| formula | case | method | remark | result |
|---|---|---|---|---|
| amorphous Ga-Zn-O with Ga:Zn = 1:2 | Zn atom (bonded to 4 O; to 5 O without the defect; 3.90 Å from the defect) at an O vacancy holding one H (charge +1; as H on metal; the missing O was bonded to 1 Ga and 3 Zn; nearest metals Ga at 1.8 Å, Zn at 2.0 Å, Zn at 2.3 Å, Zn at 3.1 Å and Ga at 3.4 Å) | HSE06 on r²SCAN geometries | such values missed their lab check; a learned potential made the glass; includes a lasting rearrangement of the glass | nuclear quadrupole coupling constant C_Q of ⁶⁷Zn -17.5 MHz |
| amorphous In-Zn oxide (In:Zn = 1:2) | Zn atom (bonded to 4 O; 2.91 Å from the defect) at an O vacancy (charge +2; the missing O was bonded to 1 In and 3 Zn; nearest metals Zn at 2.1 Å, Zn at 2.3 Å, In at 2.6 Å, Zn at 2.9 Å and Zn at 2.9 Å) | DFT (r2SCAN) | such values missed their lab check; a learned potential made the glass | nuclear quadrupole coupling constant C_Q of ⁶⁷Zn 35.6 MHz; EFG tensor asymmetry 0.01 |
| amorphous Ga-Zn-O with Ga:Zn = 1:5 | Zn atom (bonded to 4 O; 3.85 Å from the defect) at an O vacancy (charge +2; the missing O was bonded to 2 Ga and 1 Zn; nearest metals Ga at 1.9 Å, Zn at 2.2 Å, Zn at 3.3 Å, Zn at 3.5 Å and Zn at 3.5 Å) | HSE06 on r²SCAN geometries | such values missed their lab check; a learned potential made the glass; includes a lasting rearrangement of the glass | nuclear quadrupole coupling constant C_Q of ⁶⁷Zn 30.5 MHz |
| amorphous In-Ga-Zn-O (In:Ga:Zn = 2:1:3) | Zn atom (bonded to 4 O; 3.70 Å from the defect) at an O vacancy (charge 0; the missing O was bonded to 2 In and 2 Zn; nearest metals In at 1.6 Å, Zn at 1.8 Å, In at 2.3 Å, Zn at 2.5 Å and Zn at 3.4 Å) | DFT (r2SCAN) | such values missed their lab check; a learned potential made the glass | nuclear quadrupole coupling constant C_Q of ⁶⁷Zn 17.7 MHz; EFG tensor asymmetry 0.74 |
| amorphous InGaZnO4 cooled from the melt at 270 K/ps | Zn atom (bonded to 4 O; 2.66 Å from the defect) at an O vacancy with one H 2.7 Å away (charge -1; as H on metal; the missing O was bonded to 1 In, 1 Ga and 1 Zn; the metals nearest to the vacant site are In at 1.3 Å, Ga at 1.6 Å, Zn at 2.7 Å, In at 3.1 Å and Ga at 3.4 Å) | DFT (r2SCAN) | such values missed their lab check; a learned potential made the glass; metals trap two of the electrons, and in HSE06 such forms are almost never as stable as charge +1 | nuclear quadrupole coupling constant C_Q of ⁶⁷Zn -21.4 MHz; EFG tensor asymmetry 0.39 |
| amorphous In-Ga-Zn-O (In:Ga:Zn = 1:1:2) | Zn atom (bonded to 4 O; 2.46 Å from the defect) at interstitial H (charge -1; as a hydroxyl; nearest metals Ga at 2.3 Å, Zn at 2.5 Å, Ga at 2.5 Å, Ga at 2.8 Å and Zn at 3.0 Å) | LAK on r²SCAN geometries | such values missed their lab check; a learned potential made the glass; metals trap two of the electrons, and in HSE06 such forms are almost never as stable as charge +1; includes a lasting rearrangement of the glass | nuclear quadrupole coupling constant C_Q of ⁶⁷Zn 9.3 MHz |
| amorphous In-Zn oxide (In:Zn = 5:1) | Zn atom (bonded to 4 O; to 5 O without the defect; 3.16 Å from the defect) at an O vacancy holding one H (charge -1; as H on metal; the missing O was bonded to 4 In; nearest metals In at 2.0 Å, In at 2.2 Å, In at 2.3 Å, In at 2.4 Å and Zn at 3.3 Å) | DFT (r2SCAN) | such values missed their lab check; a learned potential made the glass; it may ionize in a larger cell; metals trap two of the electrons, and in HSE06 such forms are almost never as stable as charge +1 | nuclear quadrupole coupling constant C_Q of ⁶⁷Zn 42.3 MHz; EFG tensor asymmetry 0.56 |
| amorphous In-Zn-O with In:Zn = 1:5 | Zn atom (bonded to 4 O; 2.66 Å from the defect) at an O vacancy holding one H (charge -1; as H on metal; the missing O was bonded to 2 In and 2 Zn; nearest metals Zn at 1.8 Å, In at 2.3 Å, In at 2.4 Å, Zn at 2.7 Å and Zn at 3.6 Å) | HSE06 on r²SCAN geometries | such values missed their lab check; a learned potential made the glass; it may ionize in a larger cell; metals trap two of the electrons, and in HSE06 such forms are almost never as stable as charge +1; the sign means little, as η is near 1 | nuclear quadrupole coupling constant C_Q of ⁶⁷Zn 28.3 MHz |
| amorphous In-Ga-Zn-O (In:Ga:Zn = 1:3:6) | Zn atom (bonded to 4 O; 3.33 Å from the defect) at an O vacancy (charge +2; the missing O was bonded to 2 Ga and 1 Zn; nearest metals Ga at 1.6 Å, Ga at 2.0 Å, Zn at 2.4 Å, Ga at 3.3 Å and Zn at 3.3 Å) | HSE06 on r²SCAN geometries | such values missed their lab check; a learned potential made the glass; includes a lasting rearrangement of the glass | nuclear quadrupole coupling constant C_Q of ⁶⁷Zn 39.8 MHz |
| amorphous In-Zn-O with In:Zn = 2:1 | Zn atom (bonded to 4 O at 1.93 to 2.05 Å), no defects, quench #4 | DFT (r2SCAN) | such values missed their lab check; a learned potential made the glass | nuclear quadrupole coupling constant C_Q of ⁶⁷Zn 20.9 MHz; EFG tensor asymmetry 0.89 |
| amorphous Ga-Zn-O with Ga:Zn = 1:1 | Zn atom (bonded to 4 O at 1.89 to 2.04 Å), no defects, quench #4 | HSE06 on r²SCAN geometries | such values missed their lab check; a learned potential made the glass | nuclear quadrupole coupling constant C_Q of ⁶⁷Zn 13.9 MHz |
| amorphous Ga-Zn-O with Ga:Zn = 5:1 | Zn atom (bonded to 4 O at 1.96 to 2.07 Å), no defects, quench #8 | DFT (r2SCAN) | such values missed their lab check; a learned potential made the glass; the sign means little, as η is near 1 | nuclear quadrupole coupling constant C_Q of ⁶⁷Zn 17.6 MHz; EFG tensor asymmetry 0.99 |